Calculations on benzaldehyde adsorbed on amorphous SiO2 with 4.1 Si-CH3 per nm² (coverage 0.69 per nm², intact) with r2SCAN+rVV10 (remark: one small patch, and a learned potential made the glass; at best metastable, as a reacted form is lower in r2SCAN+rVV10) yield a shortest nonbonded distance from adsorbate O to surface Si of 3.02 Å.